compound & case & theory & result \\
\hline
gas-phase ligand-exchange reaction Ta(C$_2$H$_5$)(CH$_3$)$_3$Cl + Zn(C$_2$H$_5$)$_2$ → Ta(C$_2$H$_5$)$_2$(CH$_3$)$_3$ + Zn(C$_2$H$_5$)Cl & - & ωB97X-D3(BJ) & interatomic distance R(Ta-C) of the newly created bond in the first product 2.19 Å; Ta-C Mayer BO (bond formed, product 1) 0.99; net atomic charge of Ta in the first product by Hirshfeld partitioning 0.62 e; Zn–Cl internuclear separation for the new bond in the second-listed product 2.11 Å; MBO(Zn–Cl) for the new bond in the second product 1.02; Hirshfeld atomic charge of Zn in the second reaction product 0.50 e \\
the reactant complex of the gas-phase protolysis Ta(CH3)3Cl2 + CH3OH → Ta(CH3O)(CH3)2Cl2 + CH4 & singlet & ωB97X-D3(BJ) & length of the Ta–C bond that is cleaved in the reaction 2.18 Å; Ta–C Mayer BO (bond cleaved in the reaction) 1.03; length of the H–O bond that is cleaved in the reaction 0.96 Å; H–O Mayer BO (bond cleaved in the reaction) 0.94; d(Ta–O) for the bond formed by the reaction 2.47 Å; MBO of the Ta–O bond that forms in the reaction 0.23 \\